Simulation summary

pristine hexagonal La₂O₃(0001), N atom (bonded to 2 C and Si, and to La of the surface) of intact adsorbed SiMe3(NMe2), coverage 0.83 × 10¹⁴ cm⁻² / r²SCAN+rVV10 / nitrogen–carbon bond length 1.47 Å / nitrogen–silicon bond length 1.78 Å / distance from adsorbate N to the bonded surface La atom 2.90 Å / Δz above the uppermost heavy atom of the adsorbate-free surface 2.4 Å
HfO₂(-111) (monoclinic, hydroxylated, 2.3 terminal OH nm⁻² + 2.3 bridging OH nm⁻²), N atom (in C6H17HfN3; bonded to 2 C and Hf) of the adsorbed product of the step O-Hf(NMe2)3* + O → O-Hf(NMe2)2(NMeCH2)* + OH (earlier: Hf(NMe2)4 binds at O-H and loses NMe2 as HNMe2), coverage 0.76 × 10¹⁴ cm⁻² / r²SCAN+rVV10 (remark: the product may have lower forms) / nitrogen–carbon bond length 1.45 Å / nitrogen–hafnium bond length 2.06 Å / Δz above the uppermost heavy atom of the adsorbate-free surface 2.8 Å
OH-terminated amorphous Ta₂O₅ (4.7 OH nm⁻²), N atom (in C7H12HfNO; bonded to 2 C and Hf; accepting an H bond from O) of the adsorbed product of the step O-Hf(C5H5)(NMe2)2* + H2O → O-Hf(C5H5)(NMe2)(OH)* + HNMe2 (earlier: HfCp(NMe2)3 binds at O-H and loses NMe2 as HNMe2), coverage 0.79 × 10¹⁴ cm⁻² / r²SCAN+rVV10 (remark: one small patch, and a learned potential made the glass; the surface is metastable, as it has a lower form; the product may have lower forms) / nitrogen–carbon bond length 1.46 Å / nitrogen–hafnium bond length 2.05 Å / H···A contact length of the accepted hydrogen bond (D = O) 1.98 Å / Δz above the uppermost heavy atom of the adsorbate-free surface 0.1 Å
pristine (0001) facet of β-phase Si₃N₄, N atom (bonded to 2 C and Ti, and to Si of the surface; one of 3 alike) of intact adsorbed Ti(NMe2)4, coverage 0.67 × 10¹⁴ cm⁻² / r²SCAN+rVV10 (remark: the surface is metastable, as it has a lower form; at best metastable, as a reacted form is lower) / nitrogen–carbon bond length 1.48 Å / nitrogen–titanium bond length 2.15 Å / distance from adsorbate N to the bonded surface Si atom 1.86 Å / Δz above the uppermost heavy atom of the adsorbate-free surface 1.5 Å
dehydrated amorphous SiO₂ surface exposing strained silicon atoms and bearing 1.4 free OH groups per square nanometer, N atom (bonded to 2 C and Zr, and to Si of the surface) of intact adsorbed Zr(NEtMe)4, coverage 0.69 × 10¹⁴ cm⁻² / r²SCAN+rVV10 (remark: one small patch, and a learned potential made the glass; the surface is metastable, as it has a lower form; at best metastable, as a reacted form is lower) / nitrogen–carbon bond length 1.49 Å / nitrogen–zirconium bond length 2.41 Å / distance from adsorbate N to the bonded surface Si atom 1.82 Å / Δz above the uppermost heavy atom of the adsorbate-free surface 0.3 Å
clean W(110) surface, N atom (in CH3N; bonded to C, and to 3 W of the surface) of the adsorbed product of the step NMe2* → NMe* + CH3* (earlier: NMe2 is adsorbed alone), coverage 0.88 × 10¹⁴ cm⁻² / r²SCAN+rVV10 (remark: the product may have lower forms) / nitrogen–carbon bond length 1.47 Å / shortest adsorbate–surface N–W distance 2.09 Å / longest adsorbate–surface N–W bond 2.11 Å / Δz above the uppermost heavy atom of the adsorbate-free surface 1.3 Å
OH-terminated amorphous InGaZnO₄ (6.9 OH nm⁻²), N atom (in C12H33HfN4; bonded to 2 C and Hf; one of 2 alike) of reacted Hf(NEtMe)4 (turned into C12H33HfN4 (with H from the slab, on Ga and O)), coverage 0.43 × 10¹⁴ cm⁻² / r²SCAN+rVV10 (remark: one small patch, and a learned potential made the glass; the surface is metastable, as it has a lower form; other products may be lower) / nitrogen–carbon bond length 1.45 Å / nitrogen–hafnium bond length 2.11 Å / Δz above the uppermost heavy atom of the adsorbate-free surface 2.6 Å
clean Rh(111) surface, N atom (in a molecule with no bond to the surface; bonded to 2 C and Si) of intact adsorbed SiH3(NiPr2), coverage 1.01 × 10¹⁴ cm⁻² / r²SCAN+rVV10 (remark: at best metastable, as a reacted form is lower) / nitrogen–carbon bond length 1.47 Å / nitrogen–silicon bond length 1.72 Å / Δz above the uppermost heavy atom of the adsorbate-free surface 4.3 Å
clean Ge(100)-p(2×2) surface with asymmetric dimers, N atom (bonded to 2 C and Ti; one of 2 alike) of intact adsorbed Ti(NMe2)4, coverage 0.78 × 10¹⁴ cm⁻² / r²SCAN+rVV10 / nitrogen–carbon bond length 1.45 Å / nitrogen–titanium bond length 1.93 Å / Δz above the uppermost heavy atom of the adsorbate-free surface 3.6 Å